We ran DFT-PBEsol on MgSnS2 (P3m1) and found that its volume is 24.1 Å^3/atom.
When Hf2SiGeO8 (I-4m2) is calculated with DFT-HSE06 (remark: without LO-TO splitting), the highest-frequency Γ mode without LO–TO splitting is 993 cm^-1.
When LaPtSiN (P4/nmm) is calculated with DFT-HSE06, the density of states within about 0.2 eV of the Fermi energy is 0.284 states/eV per atom, the shear modulus (VRH average) is 78.11 GPa, the E_VRH is 201.2 GPa, the elastic stiffness constant C11 is 216.8 GPa, the elastic stiffness constant C12 is 112.1 GPa and the elastic stiffness constant C13 is 113.5 GPa.
We ran DFT-HSE06 on YBiO4 (C2/c) and found that its E_f is -2.02 eV per atom.
When HfW2NbSi4 (Pm) is calculated with optB88-vdW (remark: doubtful: it includes the strain energy of another functional's geometry), the E_f is -0.21 eV per atom.
We ran DFT-HSE06 on Zr2S (Cmcm) and found that its calculated band-gap energy is 0.00 eV.
When NaCdIrH6 (F-43m) is calculated with DFT-HSE06, the calculated E_g (direct) is 4.899 eV.
When strontium titanate (R-3c) is calculated with DD-RSH-CAM, the calculated E_g (direct) is 4.257 eV. Experiment gives SrTiO3 (cubic perovskite) a smallest direct gap of 3.75 eV (298 K, Gamma-Gamma).
We ran DFT-r2SCAN on AcZn2PAsN3 (Cm) and found that its mean nearest-neighbour distance of N is 1.625 Å and its mean nearest-neighbour distance of As is 2.434 Å.
When NaRa2O6I (Fm-3m) is calculated with DFT-HSE06, the isotropic Poisson ratio (VRH) is 0.260, the polycrystalline longitudinal sound velocity is 4.298 km s⁻¹, the polycrystalline transverse sound velocity is 2.446 km s⁻¹ and the elastic-constant Debye temperature T_D is 326.0 K.
We ran DFT-r2SCAN on LaPbO2Br (I4mm) (+2% biaxial strain in the (001) plane, other dimensions held) and found that its static dielectric constant ε_0 is 21.3.
We ran PET-MAD-S 1.6 (machine-learned potential) on RbIn2BiI6 (R3) and found that its lowest optical-branch frequency at the BZ center (negative for an imaginary mode) is 22.11 cm^-1.
When CsLi2Sb (R-3m) is calculated with DFT-r2SCAN, the directional harmonic mean hole mass ⟨1/m_h*⟩⁻¹ is 0.357 m_e.
We ran DFT-r2SCAN on Zn2InGa3O8 (R-3m) (remark: doubtful: two programs disagree under PBEsol) and found that its birefringence (n_e − n_o) is 0.034.
When RbNaAsH (P3m1) is calculated with DFT-PBEsol (remark: without LO-TO splitting), the highest-frequency Γ mode without LO–TO splitting is 1895 cm^-1.
When ScCuSnS3 (P21/m) is calculated with DFT-PBEsol, the polycrystalline transverse sound velocity is 2.200 km s⁻¹ and the elastic-constant Debye temperature T_D is 275.0 K.